Q: What does HSE06 hybrid DFT give for a neutral Hf interstitial in HfPt2O6 (P-31m) (27-atom cell, from the pure elements) (remark: doubtful: it includes the strain energy of another functional's geometry)?
A: The defect formation energy is -2.33 eV.

Task: estimate the HISS+SOC result for the (100) surface of BaBiS2F (P4/nmm) (6.3 Å film).
Answer: calculated band gap 0.28 eV